Calculations on Zn on Si's site next to interstitial O in diamond cubic Si in Fd-3m (charge -1, spin 1/2, about Cs symmetry, nucleus: Si with 1 O at 1.63 Å, 2 Si at 2.32 Å and 1 Zn at 2.48 Å, with the most spin) with DD-PBE0 on HSE06 geometries (remark: the isotropic part lacks core polarization) yield a ²⁹Si isotropic hyperfine coupling constant of -219 MHz and an axial spin-dipolar term b of the ²⁹Si A-tensor (A∥ = a_iso + 2b) of -31.9 MHz.